Simulation summary

According to EAM (force field), MgZr3 (Pmmn, #59) has a polycrystalline shear modulus in the Voigt-Reuss-Hill approximation of 35.10 GPa, a VRH-averaged elastic modulus E of 95.19 GPa, a ν (Hill average) of 0.356, a longitudinal wave velocity of the polycrystalline aggregate of 5.338 km/s, a v_t (polycrystal) of 2.526 km/s and a Θ_D (elastic) of 299.8 K.

According to PET-OMat-S (machine-learned potential), ordered LiMg0.5Zn0.5N (R3m, #160) has a polycrystalline shear modulus in the Voigt-Reuss-Hill approximation of 79.49 GPa, a VRH-averaged elastic modulus E of 190.6 GPa, an elastic constant C11 of 206.8 GPa, an elastic constant C12 of 47.18 GPa, an elastic constant C13 of 62.91 GPa and an elastic constant C33 of 190.7 GPa.

According to MACE-MPA-0+D3(BJ) (machine-learned potential), In5GaSe3S3 (P3m1, #156) has a polycrystalline shear modulus in the Voigt-Reuss-Hill approximation of 17.53 GPa, a VRH-averaged elastic modulus E of 43.75 GPa, an elastic constant C11 of 78.32 GPa, an elastic constant C12 of 28.61 GPa, an elastic constant C13 of 7.94 GPa and an elastic constant C33 of 38.68 GPa.

According to SevenNet-0 (machine-learned potential), MnCu5Ge2 (Amm2, #38) (remark: not the ground state) has a polycrystalline shear modulus in the Voigt-Reuss-Hill approximation of 11.45 GPa, a VRH-averaged elastic modulus E of 33.14 GPa, a frequency of the highest optical mode at Γ in the computed cell of 230.3 cm^-1, an alloy formation enthalpy from the P63/mmc parent compounds Mn3Ge and Cu3Ge of 28.07 meV/atom, a ν (Hill average) of 0.447 and a longitudinal wave velocity of the polycrystalline aggregate of 3.789 km/s.

At the MACE-MPA-0 (machine-learned potential) level, ordered FeSc2Si1.5Ge0.5 (Cm, #8) shows a polycrystalline shear modulus in the Voigt-Reuss-Hill approximation of 62.36 GPa, a VRH-averaged elastic modulus E of 156.1 GPa, a frequency of the highest optical mode at Γ in the computed cell of 354.8 cm^-1, an alloy formation enthalpy from the Immm parent compounds FeSc2Si2 and FeSc2Ge2 of 9.287 meV/atom, a ν (Hill average) of 0.252 and a longitudinal wave velocity of the polycrystalline aggregate of 6.417 km/s.

According to PET-MAD-S 1.6+D3(BJ) (machine-learned potential), ordered Sn0.5Ge0.5S0.75Se1.25 (Pm, #6) has a polycrystalline shear modulus in the Voigt-Reuss-Hill approximation of 18.97 GPa, a VRH-averaged elastic modulus E of 49.16 GPa and a ν (Hill average) of 0.296.

According to MACE-MPA-0 (machine-learned potential), Sc6SnPbS (P3m1, #156) has a polycrystalline shear modulus in the Voigt-Reuss-Hill approximation of 31.09 GPa, a VRH-averaged elastic modulus E of 80.67 GPa, a frequency of the highest optical mode at Γ in the computed cell of 363.3 cm^-1, an alloy formation enthalpy from the P-3m1 parent compounds Sc6Sn2S and Sc6Pb2S of 1.086 meV/atom, a ν (Hill average) of 0.297 and a longitudinal wave velocity of the polycrystalline aggregate of 4.589 km/s.

At the PET-MAD-S 1.6 (machine-learned potential) level, ordered Cd0.25Hg0.75Te (Pmn21, #31) shows a polycrystalline shear modulus in the Voigt-Reuss-Hill approximation of 13.66 GPa, a VRH-averaged elastic modulus E of 36.72 GPa, a ν (Hill average) of 0.344, a longitudinal wave velocity of the polycrystalline aggregate of 2.833 km/s, a v_t (polycrystal) of 1.381 km/s and a Θ_D (elastic) of 140.6 K.

At the rigid-ion Morse (force field) level, lithium zinc germanate (Pmn21, #31) shows a polycrystalline shear modulus in the Voigt-Reuss-Hill approximation of 38.47 GPa, a VRH-averaged elastic modulus E of 103.6 GPa, a ν (Hill average) of 0.347, a longitudinal wave velocity of the polycrystalline aggregate of 6.311 km/s, a v_t (polycrystal) of 3.058 km/s and a Θ_D (elastic) of 461.5 K.

According to GGA-PBEsol, ScIn2GaO6 (R3, #146) has a polycrystalline shear modulus in the Voigt-Reuss-Hill approximation of 70.13 GPa, a VRH-averaged elastic modulus E of 186.2 GPa, an elastic constant C11 of 304.5 GPa, an elastic constant C12 of 161.5 GPa, an elastic constant C13 of 119.2 GPa and an elastic constant C33 of 239.8 GPa.

According to SevenNet-l3i5 (machine-learned potential), CaScAu4 (P4/mmm, #123) has a polycrystalline shear modulus in the Voigt-Reuss-Hill approximation of 24.96 GPa, a VRH-averaged elastic modulus E of 67.86 GPa, an elastic constant C11 of 99.90 GPa, an elastic constant C12 of 74.99 GPa, an elastic constant C13 of 66.07 GPa and an elastic constant C33 of 110.5 GPa.

According to r²SCAN, CsK2OCl (P4/mbm, #127) has a polycrystalline shear modulus in the Voigt-Reuss-Hill approximation of 11.02 GPa, a VRH-averaged elastic modulus E of 27.91 GPa, an elastic constant C11 of 36.50 GPa, an elastic constant C12 of 12.04 GPa, an elastic constant C13 of 9.11 GPa and an elastic constant C33 of 46.07 GPa.

According to EAM (force field), Ta8Au (I4/mmm, #139) has a polycrystalline shear modulus in the Voigt-Reuss-Hill approximation of 60.97 GPa, a VRH-averaged elastic modulus E of 164.1 GPa, an elastic constant C11 of 236.1 GPa, an elastic constant C12 of 150.1 GPa, an elastic constant C13 of 146.9 GPa and an elastic constant C33 of 233.6 GPa.

According to PET-OMat-S (machine-learned potential), Pb2Sn2SeTe3 (R-3m) has a polycrystalline shear modulus in the Voigt-Reuss-Hill approximation of 19.48 GPa, a VRH-averaged elastic modulus E of 50.15 GPa, an elastic constant C11 of 64.90 GPa, an elastic constant C12 of 22.17 GPa, an elastic constant C13 of 31.98 GPa and an elastic constant C33 of 52.07 GPa.

At the PET-OMat-S (machine-learned potential) level, ZrTiTe3 (P21/m, #11) shows a polycrystalline shear modulus in the Voigt-Reuss-Hill approximation of 29.22 GPa, a VRH-averaged elastic modulus E of 71.95 GPa, a ν (Hill average) of 0.231, a longitudinal wave velocity of the polycrystalline aggregate of 3.585 km/s, a v_t (polycrystal) of 2.120 km/s and a Θ_D (elastic) of 234.1 K.

According to PET-OMat-S (machine-learned potential), ZrCo4P2 (P42/mnm, #136) has a polycrystalline shear modulus in the Voigt-Reuss-Hill approximation of 105.7 GPa, a VRH-averaged elastic modulus E of 271.7 GPa, an elastic constant C11 of 313.7 GPa, an elastic constant C12 of 162.8 GPa, an elastic constant C13 of 149.0 GPa and an elastic constant C33 of 348.7 GPa.